Crystal & Space group & Case & Method & Remark & Result \\
\hline
bare W(110) surface & - & reaction MoO2Cl2 → MoO2Cl* + Cl* at a full inhibitor layer of butylphosphonic acid (bound by BuPO3H2 → PC4H10O3* + ½ H2; 5.4 per nm²), less one molecule per cell,, 1.48 nm² supercell & optB88-vdW//r²SCAN+rVV10 & not checked against measurements; other bonds change too; the inhibitors move aside, over an unknown barrier; the reference layer relaxed to a lower form & ΔEr for forming the adsorbed products from the non-interacting reactants -2.32 eV \\
glassy Hf2Si2O5N2 & - & reaction Si-N + H2O → Si-OH + H-N of one molecule with one Si-N bond, at one 1.78 Å bond picked for a low transition state and for a low product, with the attacked Si bonded to 3 O and 1 N, and the leaving N to 3 Si at angles of 116° and 120° to the bond & rev-vdW-DF2 on r²SCAN+rVV10 geometries & the same calculation in r2SCAN+rVV10 missed its lab check on reaction energies; a learned potential made the glass; the search is unsure in glasses with a metal & energy of reaction from the separated gas molecule and glass, negative when energetically favored -2.06 eV \\
rutile titanium(IV) oxide & - & defect pair of a H interstitial and a H interstitial (H_i–H_i), charge +1, spin 1/2, about C1 symmetry, nucleus: Ti with 6 O at 1.87 to 2.03 Å, 2.87 Å from the atom with the most spin & DD-PBE0 on HSE06 geometries & not checked against measurements; this charge is never the stable one & quadrupole coupling constant eQV_zz/h for titanium-47 18.0 MHz \\
SiC & F-43m & in shear on (111) along [11-2], other stresses relaxed & r2SCAN meta-GGA & - & strain perpendicular to the slip plane at a shear strain of 21% -0.1 %; strain perpendicular to the slip plane at a shear strain of 24.5% -0.2 %; strain perpendicular to the slip plane at a shear strain of 28% -0.3 %; strain perpendicular to the slip plane at a shear strain of 31.5% -0.5 %; strain perpendicular to the slip plane at a shear strain of 35% -0.6 %; strain perpendicular to the slip plane at a shear strain of 38.5% -0.7 % \\
SiO2 (amorphous, dried, strained and exposed Si, free OH: 1.4/nm²) & - & C atom (in C3H6O; bonded to 3 H and C; 0.3 Å above the adsorbate-free surface's top heavy atom) of reacted acetone (inserted into a surface Si-O bond), areal coverage of 0.69 per square nanometer & r²SCAN+rVV10 & one small patch, and a learned potential made the glass; the surface is metastable, as it has a lower form; other products may be lower & bonded C–H distance 1.09 Å; r(C-C) 1.51 Å \\
an isolated pair of neutral Fe and Ag atoms & - & lowest electronic state found, relative to the separate atoms & scalar-relativistic PBE0 & not checked against measurements & interatomic potential energy U(r) at r = 1.3 Å 35.02 eV; interatomic potential energy U(r) at r = 1.4 Å 23.09 eV; interatomic potential energy U(r) at r = 1.5 Å 14.63 eV; interatomic potential energy U(r) at r = 1.6 Å 9.101 eV; interatomic potential energy U(r) at r = 1.8 Å 3.147 eV; interatomic potential energy U(r) at r = 2 Å 0.564 eV \\
tetragonal (P42/nmc) Hf0.75Zr0.25O2:Al with Al at a cation-site fraction of 12.5% and compensating V_O at an O-site fraction of 3.12% & - & stress-free, Hf21Zr7Al4O62 SQS supercell, one configuration & r²SCAN+rVV10 & the tetragonal cell is distorted, and is tetragonal only on average & effective coordination number of Al 4.5; mean bond distance of Al to its bonded neighbours 1.842 Å; effective coordination number of Hf 6.4; mean bond distance of Hf to its bonded neighbours 2.117 Å; effective coordination number of Zr 6.7; mean bond distance of Zr to its bonded neighbours 2.152 Å \\
single interstitial Na atom in a-TeO2 & - & q = +1, cell-to-cell mean & r2SCAN meta-GGA & a learned potential made the glass & Q_Bader(Na) at the initial minimum of the migration path 0.89 e; net magnetic moment (spin) before the hop 0 μB; Na nearest-neighbor distance before migration 2.25 Å; strain energy of the glass in the initial state of migration 0.60 eV \\